When Al on B's site next to O on N's site in h-BN (space group P63/mmc) (at the measured lattice, charge 0, spin 1/2, about Cs symmetry, nucleus: B with 3 N at 1.47 to 1.51 Å, with the most spin) is calculated with PBEsol on HSE06 geometries, the ¹¹B Fermi contact term A_iso is 21.5 MHz, the axial part b of the boron-11 hyperfine tensor (where A∥ = a + 2b) is 16.3 MHz, the CQ(¹¹B) is 1.56 MHz and the Voronoi spin population of the atom is 0.265 electrons.